Simulation summary

crystal, symmetry, system, functional, remark, result, measured
TiTaO4, "Cmmm, no. 65", external pressure of 2.5 GPa, DFT (PBEsol), -, magnetic moment 0.09 μB/atom, -
tungstenite (WS2), "P63/mmc, no. 194", -, GFN1-xTB (tight binding), doubtful: it relaxed to a cell whose proportions differ from the given one's by over 8%, elastic constant C33 81.97 GPa; elastic constant C44 12.43 GPa; Poisson's ratio (Hill average) 0.256, -
Ti3WSi4, "Pmmm, no. 47", -, DFT (PBE), -, volume 14.7 Å³/atom, -
AgHgBiS3, Cc, -, PET-OMAD-S (machine-learned potential), -, lowest optical phonon at the zone centre (negative if imaginary) 33.42 cm⁻¹, -
Cs4MnAs2Cl12, "R-3m, no. 166", +0.75% axial strain in the [1-100] direction, DFT (PBE), -, largest spin moment on one atom 4.658 μB, -
ordered W0.5Mo0.5S0.5Se1.5, "P3m1, no. 156", applied [1-100]–[11-20] shear of +1.5%, rev-vdW-DF2, -, mean distance to the nearest neighbour 2.495 Å; shortest distance from S to its first shell of neighbours 2.424 Å; longest distance from S to its first shell of neighbours 2.436 Å, -
2H-GaAs, -, -, DFT (PBE), -, elastic constant C33 137.2 GPa; elastic constant C44 31.90 GPa; Poisson's ratio (Hill average) 0.240; Vickers hardness (empirical estimate) 5.883 GPa; longitudinal speed of sound in a polycrystal 4.768 km/s; transverse speed of sound in a polycrystal 2.789 km/s, "GaAs (F-43m): Poisson's ratio = 0.24, Knoop hardness = 750 kgf/mm², or 7.35 GPa (50 g load), longitudinal speed of sound = 5.24 km/s, transverse speed of sound = 3.35 km/s (single crystal, 300 K, piezoelectrically active shear mode)"
IrP4, "Immm, no. 71", -, PBE+D3(BJ), -, formation energy 0.04 eV/atom, -
TaWS2Se2, "P3m1, no. 156", +1.2% axial strain in the [1-100] direction, PBE+D3(BJ), -, lattice constant a 3.313 Å; lattice constant c 24.74 Å; density 8.350 g/cm³; mean distance to the nearest neighbour 2.491 Å; shortest distance from W to its first shell of neighbours 2.425 Å; longest distance from W to its first shell of neighbours 2.556 Å, -
Ga8P7As, Cm, -, DFT (PBE), -, formation energy -0.41 eV/atom, -
Ba2SnPbO6, "P4/mmm, no. 123", (100)-plane biaxial strain: -3%, PBE+D3(BJ), -, computed band gap 0.00 eV, -
ordered In0.2Ga0.8P, "R3m, no. 160", external pressure of 1 GPa, DFT (PBEsol), -, electron effective mass 0.19 m_e, -
WTiSe4, "P-6m2, no. 187", -, PET-OMat-S (machine-learned potential), doubtful: it includes the strain energy of another functional's geometry, formation energy -0.75 eV/atom, -
SnPN3, Amm2, -, DFT (PBEsol), -, computed band gap 1.37 eV, -
Ge2Ga2Te5, "P-3m1, no. 164", (0001)-plane biaxial strain: +1%, r²SCAN+rVV10, doubtful, density of states within about 0.2 eV of the Fermi level 0.316 states/eV per atom; energy relative to the unstrained cell 1.576 meV/atom, -
ordered Ga0.75Al0.25As, "R3m, no. 160", -, DFT (PBE), -, electron effective mass 0.02 m_e, -